Simulation summary

Crystal & System & Method & Remark & Result \\
\hline
amorphous HfO$_{2}$ film surface with an areal OH density of 6.7/nm² & HfCl4 adsorbed on a full inhibitor layer of benzoic acid (bound by PhCOOH + OH* → C7H5O2* + H2O; 5.0 per nm²), less one molecule per cell,, surface cell area 1.19 nm², p = 10 Pa & transition-state theory on r2SCAN+rVV10 & not checked against measurements; one patch of a glass that a learned potential made; with estimated vibrations & log10 of the fractional coverage of physisorbed or chemisorbed intact molecules in equilibrium with the gas at 250 °C, not counting reactions -8.4 \\
clean TiN(100) & dicarbonyl(cyclopentadienyl)(ethyl)ruthenium adsorbed on a full inhibitor layer of aniline (bound by aniline → C6H6N* + ½ H2; 4.5 per nm²), less one molecule per cell,, surface cell area 1.78 nm², p = 10 Pa & transition-state theory on r2SCAN+rVV10 & not checked against measurements; with estimated vibrations & log10 of the fractional coverage of physisorbed or chemisorbed intact molecules in equilibrium with the gas at 250 °C, not counting reactions -6.1 \\
clean Ru(0001) surface & (cyclopentadienyl)tris(dimethylamido)hafnium adsorbed on a full inhibitor layer of benzenethiol (bound by PhSH → C6H5S* + ½ H2; 1.9 per nm²), surface cell area 1.57 nm², p = 10 Pa & transition-state theory on rev-vdW-DF2//r2SCAN+rVV10 & not checked against measurements; with estimated vibrations & log10 of the fractional coverage of physisorbed or chemisorbed intact molecules in equilibrium with the gas at 250 °C, not counting reactions -8.8 \\
bare W(110) & HfCl4 adsorbed on a full inhibitor layer of (tert-butyl)(dimethylamino)dimethylsilane (bound by SiMe2(tBu)(NMe2) → SiC8H20N* + ½ H2; 2.0 per nm²), less one molecule per cell,, 1.48 nm² cell, gas at 10 Pa & transition-state theory on optB88-vdW//r2SCAN+rVV10 & not checked against measurements; with estimated vibrations & log10 of the fractional coverage of physisorbed or chemisorbed intact molecules in equilibrium with the gas at 250 °C, not counting reactions 0.0 \\
Si(100)-(2×1) with H-Si-Si-H surface dimers (one H per dimer atom) & tetraisopropoxohafnium adsorbed, surface cell area 2.36 nm², p = 10 Pa & transition-state theory on ωB97M-V//r2SCAN+rVV10 & not checked against measurements & log10 of the fractional coverage of physisorbed or chemisorbed intact molecules in equilibrium with the gas at 250 °C, not counting reactions -7.4 \\
clean Cu(111) surface & HfCl4 adsorbed on a full inhibitor layer of methanesulfonic acid (bound by MeSO3H → CH3SO3* + ½ H2; 5.4 per nm²), surface cell area 1.48 nm², p = 10 Pa & transition-state theory on r2SCAN+rVV10 & not checked against measurements; the reference layer relaxed to a lower form; with estimated vibrations & log10 of the fractional coverage of physisorbed or chemisorbed intact molecules in equilibrium with the gas at 250 °C, not counting reactions -3.1 \\
amorphous SiO$_{2}$ slab terminated by 4.1 F per nm² & (1-ethyl-1,4-cyclohexadiene)(ethylbenzene)ruthenium adsorbed, surface cell area 1.45 nm², p = 10 Pa & transition-state theory on ωB97M-V//r2SCAN+rVV10 & not checked against measurements; crowded by its periodic images; one patch of a glass that a learned potential made; the slab has a lower form & log10 of the fractional coverage of physisorbed or chemisorbed intact molecules in equilibrium with the gas at 250 °C, not counting reactions -6.3 \\
Mo(110), with half a layer of O in threefold hollows (2×1) & MoCl5 adsorbed on a full inhibitor layer of butanethiol (bound by BuSH → C4H9S* + ½ H2; 5.0 per nm²), less one molecule per cell,, 1.82 nm² cell, gas at 10 Pa & transition-state theory on optB88-vdW//r2SCAN+rVV10 & not checked against measurements; each molecule is taken to wait as the bound ion; the adsorbed precursor is ionized, so this holds only at about one per cell; the reference layer relaxed to a lower form; with estimated vibrations & log10 of the fractional coverage of physisorbed or chemisorbed intact molecules in equilibrium with the gas at 400 °C, not counting reactions -2.3 \\